Computed values

Zr₃WSe₆ (space group R3̄) was studied in hybrid DFT (HSE06), where its calculated VBM–CBM gap equals 0.00 eV. Within MACE-MPA-0 (machine-learned potential), In₂BP₂As (space group Cm) is found to have a lowest zone-centre optic mode frequency (negative when imaginary) of 61.76 cm-1.